Calculated properties

DFT (r2SCAN) gives ErTl2F5 (#71) an Er–F nearest-neighbor distance of 2.14 angstrom and a Tl–F nearest-neighbor distance of 2.69 angstrom. DFT (r2SCAN) predicts that ScPd<sub>2</sub>Ge<sub>3</sub> (I4/mmm) has a V/N of 17.7 A^3/atom. hybrid DFT (HSE06) gives K<sub>2</sub>NaTcO<sub>4</sub> (I-4) a theoretical E<sub>gap</sub> of 1.95 eV. DFT (r2SCAN) predicts that Ti<sub>5</sub>Ru<sub>6</sub>Sb (Immm) has an interband ε<sub>2</sub> at 0.5 eV of 17, an interband ε<sub>2</sub> at 0.75 eV of 15, an interband ε<sub>2</sub> at 1 eV of 17, an interband ε<sub>2</sub> at 1.25 eV of 20, an interband ε<sub>2</sub> at 1.5 eV of 34 and an interband ε<sub>2</sub> at 2 eV of 29.